First-principles data

sodium tetrathiotantalate in I-42m, #121 by GGA-PBEsol -> mean electron effective mass 1.03 m_e
RbCa2Cl5 in Immm by r²SCAN -> mean electron effective mass 0.94 m_e
Mg4SnTe2Se3 in Cm, #8 by vdW-DF2 -> mean electron effective mass 1.05 m_e
α-strontium monouranate by HSE (remark: doubtful) -> mean electron effective mass 3.23 m_e
InGa3Al2P3Sb2As in P1, #1 by r²SCAN -> mean electron effective mass 0.19 m_e
2H-tin(IV) sulfide by r²SCAN+D3(BJ)-ATM+SOC -> mean electron effective mass 0.47 m_e
CaCu2SiSe3Te in Cm, #8 by GGA-PBEsol -> mean electron effective mass 0.17 m_e
HfPt2S2Se4 in C2/m, sheet, 2 layers by HISS+SOC -> mean electron effective mass 0.79 m_e
Na2Nb2Se3Te in Cm, #8 by r²SCAN (remark: doubtful) -> mean electron effective mass 0.54 m_e
ZnTaNbN4 in Imma, #74 by r²SCAN -> mean electron effective mass 0.18 m_e
MgGeAsP in I212121 by r²SCAN -> mean electron effective mass 0.40 m_e
Sn2GeSSe5 in Cm, #8 by r²SCAN+rVV10 (remark: doubtful) -> mean electron effective mass 0.35 m_e
Ga2SeSTe in Cc, #9 by r²SCAN -> mean electron effective mass 0.40 m_e
Sr2TaNbN2O4 in I4, #79 by r²SCAN -> mean electron effective mass 0.58 m_e
InSbS in C2/m, #12, freestanding sheet, 4 layers by HSE06+D3 -> mean electron effective mass 0.20 m_e
KLi2VO4 in I-42m, #121 by LAK -> mean electron effective mass 4.23 m_e